compound & case & method & remark & lower limit of log10 of the uptake rate on Mo(110) over that on Si3N4 (150 °C) & lower limit of log10 of the uptake rate on Mo(110) over that on Si3N4 (250 °C) & lower limit of log10 of the uptake rate on Mo(110) over that on Si3N4 (350 °C) & upper limit of log10 of the uptake rate on Mo(110) over that on Si3N4 (150 °C) & upper limit of log10 of the uptake rate on Mo(110) over that on Si3N4 (250 °C) & upper limit of log10 of the uptake rate on Mo(110) over that on Si3N4 (350 °C) \\
\hline
clean Mo(110) vs. a-Si$_{3}$N$_{4}$ bearing 4.3 NH$_{2}$/nm² and 4.3 NH/nm² & initial uptake of Mo(C6H6)2 after the inhibitor aniline (100 Pa; a layer with a one-molecule gap in each cell wherever it stays), under 10 Pa of precursor & transition-state theory on r2SCAN+rVV10 (no better than guessing on published processes) & this method missed its lab check on sticking probabilities; first steps on ideal surfaces, not a film's selectivity; one patch of a glass that a learned potential made; the limits are for a further step that takes 1 s or no time; the slab has a lower form; this approach missed its lab check on selectivity; uptake on Si3N4 may be too low & 16.8 & 14.5 & 13.0 & 20.4 & 17.4 & 15.2 \\